DFT results

Mn₄OsGe (Cmmm); r2SCAN+rVV10; D(E) averaged from about 0.4 eV below to about 0.4 eV above EF 0.657 states/eV per atom; electron spin polarization in an energy window around EF 1.06 %; largest single-site spin moment (m_max) 3.459 μ_B
V₂Pd₉Al (P4/mmm); DFT (PBEsol); D(E) averaged from about 0.4 eV below to about 0.4 eV above EF 0.813 states/eV per atom; electron spin polarization in an energy window around EF 50.85 %; largest single-site spin moment (m_max) 0.814 μ_B
HfIr₆Si₄ (P6̄m2); vdW-DF-cx; D(E) averaged from about 0.4 eV below to about 0.4 eV above EF 0.387 states/eV per atom
Ba₇Bi₃O₂ (I4/mmm), neutral B interstitial (Bᵢ), 24-atom simulation cell; DFT (r2SCAN) (remark: doubtful: the average over energy may be far from the value at the Fermi level itself, and can even change the other way); D(E) averaged from about 0.4 eV below to about 0.4 eV above EF 0.281 states/eV per atom
Sr₃Mg₄La (P4/mmm); DFT (r2SCAN); D(E) averaged from about 0.4 eV below to about 0.4 eV above EF 0.891 states/eV per atom
CuNiIrS4 (Imma), Al substituting for Ir, 1 in 4; vdW-DF-C09; D(E) averaged from about 0.4 eV below to about 0.4 eV above EF 0.474 states/eV per atom
YAu₂GaAl (P4/nmm), neutral Au vacancy (VAu) (4-fold site), 30-atom simulation cell; DFT (PBEsol); D(E) averaged from about 0.4 eV below to about 0.4 eV above EF 0.486 states/eV per atom
CaNb₂Ir₂ (I4/mmm), Pd at the Ir position (PdIr), 1/10 substitution; DFT (PBEsol); D(E) averaged from about 0.4 eV below to about 0.4 eV above EF 0.569 states/eV per atom
TaRuPtPd (Pmmm), neutral antisite Pt on the Ta sublattice (PtTa), 32-atom simulation cell; BEEF-vdW; D(E) averaged from about 0.4 eV below to about 0.4 eV above EF 0.830 states/eV per atom
WRu₆Al₅ (Cmmm); mBEEF; D(E) averaged from about 0.4 eV below to about 0.4 eV above EF 0.513 states/eV per atom
Hf2Ni2Sn (P42/mnm); HSE03; D(E) averaged from about 0.4 eV below to about 0.4 eV above EF 0.352 states/eV per atom
Ti3Ni4 (R-3); BEEF-vdW; D(E) averaged from about 0.4 eV below to about 0.4 eV above EF 0.937 states/eV per atom
LaRhIn (P31m), neutral In vacancy (VIn), 27-atom simulation cell; DFT (PBEsol); D(E) averaged from about 0.4 eV below to about 0.4 eV above EF 0.728 states/eV per atom
Lu₂Cr₂CSi₂ (Fmmm); DFT (r2SCAN); D(E) averaged from about 0.4 eV below to about 0.4 eV above EF 0.659 states/eV per atom
Ta₂NbWC₃ (R3m), Cr at the Nb position (CrNb), 1/4 substitution; DFT (r2SCAN); D(E) averaged from about 0.4 eV below to about 0.4 eV above EF 0.379 states/eV per atom; electron spin polarization in an energy window around EF 4.62 %; net magnetic moment of the simulation cell (spin only) 1.814 μ_B; largest single-site spin moment (m_max) 2.190 μ_B
CsCu4Se3 (P4/mmm), neutral Se vacancy (8-fold site), 32-atom cell; DFT (LDA); D(E) averaged from about 0.4 eV below to about 0.4 eV above EF 0.575 states/eV per atom